Simulation summary

Q: What does DFT (PBEsol) give for Zr3MoIn2C2 [P3m1]?
A: The minimum optical phonon frequency ω_min at the Γ point (imaginary modes negative) is 64.84 cm-1, the e-ph resistivity at room temperature (I ∥ ab) is 22.98 μΩ-cm, the phonon-limited electrical resistivity ρ_c at room temperature is 88.57 μΩ-cm and the mean free path l_e of conduction electrons at room temperature is 15.07 nm.